Calculated properties

crystal, case, theory, remark, "base-10 logarithm of the reaction probability per incident gas molecule at 300 °C, if not blocked by the layer"
dissociation of adsorbed HCOOH into adsorbed HCOO and H on CH2CHCH2-precovered Ru(0001) (2.9 CH2CHCH2 per nm²), A = 1.02 nm², harmonic transition-state theory on RPBE//rev-vdW-DF2, any barrier to entering the layer is left out, -4.2